gas-phase dissociative electron attachment e⁻ + AlH3(NEtMe2) → AlH3⁻ + NEtMe2 / B2GP-PLYP-D3(BJ)//ωB97X-D3(BJ) (remark: not checked against measurements) / thermodynamic threshold energy at 0 K 1.08 eV
bixbyite diindium trioxide (space group Ia3̄), C_O-Mo_In associate, charge +1, C1 symmetry, local vibrational mode: the only one, mainly a stretch of Mo-C / r²SCAN / fraction of the mode's kinetic energy localized on the defect's C atom 0.89 / fractional contribution to the mode kinetic energy from a Mo neighbour 1.78 Å away from the C of the defect 0.07 / tilt of the defect C atom's oscillation direction away from ⟨111⟩ 15 degrees
amorphous InGaZnO_x (In/Ga/Zn molar ratio 2/2/1), O atom (of a hydroxyl; neighbours Ga at 2.02 Å (which has 5 O), Zn at 2.07 Å (4 O), In at 2.48 Å (6 O); H at 0.979 Å; 0.98 Å from the defect) at interstitial H (charge +1; as a hydroxyl; nearest metals Ga at 2.5 Å, Zn at 2.6 Å, In at 2.8 Å, In at 2.8 Å and In at 3.0 Å), 1 eV broadening, energies calibrated against the measured ZnO peak / r²SCAN with half a core hole (remark: such values missed their lab check; a learned potential made the glass) / O K-edge absorption threshold (taken at a cross-section of 0.25 Mb) 533.64 eV / centroid energy of the O K-edge absorption spectrum between 528 and 548 eV 539.76 eV / position of the only O K-edge absorption peak 537.8 eV
H_i near the a-HfO₂/a-InGaZnO₄ interface, 0.3 Å from interface 1 in a-HfO₂, bonded to 1 O for q = +1 and to 1 In + 1 Zn for q = -1 / HISS (remark: one site in one model; shallow levels aren't counted) / stable charge state q for any E_F in the a-InGaZnO₄ gap 1 e